Calculations on Mo2As3P (space group Cm) (gap: HSE06, wavelength: 365, period: 100, width: 30, height: 150) with Meep, on PBEsol yield a wire grid's extinction ratio at 365 nm of 51.9 dB and a wire grid's transmittance at 365 nm of 55 %.